Simulation summary

| Crystal | Symmetry | System | Method | Remark | Result |
|---|---|---|---|---|---|
| atomic nitrogen adsorbate layer on the Sc/Si-terminated ScSi(010) slab (bulk cell with c < a < b) | - | periodic surface cell of 1.16 square nanometres | rev-vdW-DF2 | the surface itself rearranges; at best metastable in rev-vdW-DF2; lies above a mixture of thinner and denser layers in rev-vdW-DF2 | WF at 10.3 per nm² 3.38 eV; mean Bader charge per adsorbate at 10.3 per nm² -2.01 e |
| HF-mediated Si–Ge bond scission in the SiGe model cluster SiH(SiH₃)₂-GeH₃ in water | - | 3 added explicit waters, c(etchant) = 1 mol/L, along the associative path | ωB97M-V/SMD//B3LYP-D4 | this method missed its lab check; in ωB97M-V/SMD it lies below a neighboring minimum, so is no barrier from that side | free energy of activation from the separated reactants to the first transition state at 25 °C (Si–F bond formation with 2 hydrogen transfers) 76.4 kJ/mol; G(TS3, H transfer) − G(isolated reactants) at 25 °C 99.5 kJ/mol |
| Σ43 (335)[1-10] symmetric tilt grain boundary in bcc Ta | - | - | LAK + Landauer transport | the same calculation in r2SCAN missed its lab check; a lower structure may exist; may depend on the cell's size | areal resistance 0.602 fΩ m²; electron reflection coefficient R (mean) 49.6 %; conductance per area from the Landauer formula 0.8250 ×10¹⁵ S/m² |
| wurtzite gallium mononitride | P6₃mc | vacancy-magnesium pair (Va(Ga)–Mg(Ga)), charge -1, spin 3/2, about C1 symmetry, nucleus: N with 3 Ga at 1.93 to 1.94 Å, 3.6 Å from the atom with the most spin | r²SCAN on HSE06 geometries | in a test radical the isotropic part was over 25% off the all-electron value | ¹⁴N isotropic hyperfine coupling constant 19.4 MHz; dipolar hyperfine coupling T of ¹⁴N (A∥ = A_iso + 2T) 11.9 MHz |